Simulation summary

alpha-Al2O3 (space group R-3c), C on O's site next to interstitial H, charge -1, atom: C with 1 H at 1.08 Å and 4 Al at 1.88 to 1.97 Å, part of the defect by r2SCAN ΔSCF (remark: such values missed their lab check) → initial-state contribution to the C 1s core-level shift relative to substitutional C on the Al site in charge state +1 -11.66 eV